compound; method; remark; formation energy (against CH4(g), H2O(g) and H2(g)) [eV]
adsorbed CH2CH(CH)O on Rh(100); RPBE//rev-vdW-DF2; the same calculation in rev-vdW-DF2 missed its lab check; 4.63